Computed values

1. a-HfO2 (6.7 OH/nm²), reaction O-H* + Hf(NMe2)4 → O-Hf(NMe2)3* + HNMe2 (Hf(NMe2)4 = tetrakis(dimethylamido)hafnium) at a full inhibitor layer of HCOOH (bound by HCOOH + OH* → CHO2* + H2O; 6.7 per nm²), less one molecule per cell,, A = 1.19 nm², P = 10 Pa: transition-state theory on r2SCAN+rVV10 (remark: not checked against measurements; a lower path may exist; an unconfirmed saddle; one patch of a glass that a learned potential made; other bonds change too; the inhibitors move aside, over an unknown barrier; with estimated vibrations) log10 of the net rate per site in s⁻¹, ignoring competing reactions (150 °C) 4.1, log10 of the net rate per site in s⁻¹, ignoring competing reactions (250 °C) 3.1, log10 of the net rate per site in s⁻¹, ignoring competing reactions (350 °C) 1.6
2. bare Cu(111), reaction [C6H5N]H* + Ta(NMe2)5 → [C6H5N]Ta(NMe2)4* + HNMe2 (Ta(NMe2)5 = pentakis(dimethylamido)tantalum) at a full inhibitor layer of aniline (bound by aniline → C6H6N* + ½ H2; 5.4 per nm²), 1.48 nm² cell, gas at 10 Pa: transition-state theory on optB88-vdW//r2SCAN+rVV10 (remark: not checked against measurements; a lower path may exist; an inhibitor lifts off the surface, over an unknown barrier; from a constrained structure, not a true saddle; includes a rearrangement of the surface; its electronic state is in doubt; the final products' energy is unknown; with estimated vibrations) log10 of the net rate per site in s⁻¹, ignoring competing reactions (150 °C) -93.6, log10 of the net rate per site in s⁻¹, ignoring competing reactions (250 °C) -76.1, log10 of the net rate per site in s⁻¹, ignoring competing reactions (350 °C) -64.1
3. methylated amorphous SiO2 (a model of SiOCH), with 2.8 Si-CH3 and 1.4 OH per nm², reaction O-H* + AlHMe2 → O-AlHMe* + CH4 (AlHMe2 = hydridodimethylaluminium) at a full inhibitor layer of (dimethylamino)trimethylsilane (bound by SiMe3(NMe2) + H* → SiC3H9* + C2H7N; 0.7 per nm²), 1.45 nm² cell, gas at 10 Pa: transition-state theory on rev-vdW-DF2//r2SCAN+rVV10 (remark: not checked against measurements; one patch of a glass that a learned potential made; the slab may have a lower form; with estimated vibrations) log10 of the net rate per site in s⁻¹, ignoring competing reactions (150 °C) -9.5, log10 of the net rate per site in s⁻¹, ignoring competing reactions (250 °C) -8.0, log10 of the net rate per site in s⁻¹, ignoring competing reactions (350 °C) -6.9
4. amorphous Si3N4 with 4.3 NH2 and 4.3 NH per nm², reaction [C9H21NO3Si]H* + Hf(NMe2)4 → [C9H21NO3Si]Hf(NMe2)3* + HNMe2 (Hf(NMe2)4 = tetrakis(dimethylamido)hafnium) at a full inhibitor layer of (3-aminopropyl)triethoxysilane (bound by APTES → SiC9H22NO3* + H*; 1.7 per nm²), 1.16 nm² cell, gas at 10 Pa: transition-state theory on r2SCAN+rVV10 (remark: not checked against measurements; an unconfirmed saddle; its edge-sharing tetrahedra may be unusually reactive; one patch of a glass that a learned potential made; the reference layer relaxed to a lower form; the separated products may be too high; the slab has a lower form; with estimated vibrations) log10 of the net rate per site in s⁻¹, ignoring competing reactions (150 °C) -5.4, log10 of the net rate per site in s⁻¹, ignoring competing reactions (250 °C) -5.9, log10 of the net rate per site in s⁻¹, ignoring competing reactions (350 °C) -6.2